Computed values

crystal  symmetry  functional  remark  highest zone-center phonon [cm⁻¹]
TaGe2  P6222  rev-vdW-DF2  without LO-TO splitting  237
Al4CuIr3  P4/mmm  SevenNet-0 (machine-learned potential)  without LO-TO splitting  389
AlHfIrMg  F-43m  hybrid DFT (HSE06)  without LO-TO splitting  344
BaF5La  C2/c  hybrid DFT (HSE06)  without LO-TO splitting  418